Computed values

Task: estimate the r²SCAN+rVV10 result for Cl₂HgPtTe₂ [P3̄m1, trigonal].
Answer: formation enthalpy -0.61 eV atom⁻¹

Task: estimate the r2SCAN meta-GGA result for ZnAl2SiN4 [I-4].
Answer: formation enthalpy -1.26 eV atom⁻¹

Q: What does r²SCAN+U give for CaMoO₆SrV [P2₁, monoclinic]?
A: The formation enthalpy is -2.78 eV atom⁻¹.

Q: What does r²SCAN+rVV10 give for TaSbO4 [Pna21]?
A: The formation enthalpy is -2.47 eV atom⁻¹.

Task: estimate the r²SCAN+rVV10 result for Ba3PdSi5 [P-62m].
Answer: formation enthalpy -0.63 eV atom⁻¹

Q: What does r2SCAN meta-GGA give for Mg₆MnS₈ [Fm3̄m, cubic]?
A: The formation enthalpy is -1.48 eV atom⁻¹.

Q: What does r2SCAN meta-GGA give for LiRbSi₂Te₃ [R3c, rhombohedral]?
A: The formation enthalpy is -0.38 eV atom⁻¹.

Q: What does r2SCAN meta-GGA give for spinel Ni₃O₄?
A: The formation enthalpy is -1.13 eV atom⁻¹.

Q: What does r2SCAN meta-GGA give for Cu₃NiO₆Pd₂ [Pmmm, orthorhombic]?
A: The formation enthalpy is -0.74 eV atom⁻¹.

Task: estimate the r2SCAN meta-GGA result for InAl2F7 [Pmc21].
Answer: formation enthalpy -3.48 eV atom⁻¹

Q: What does r2SCAN meta-GGA give for NiAgAl2 [Fm-3m]?
A: The formation enthalpy is -0.25 eV atom⁻¹.

Task: estimate the r2SCAN meta-GGA result for BaGeMg₃N₄ [Cm, monoclinic].
Answer: formation enthalpy -0.80 eV atom⁻¹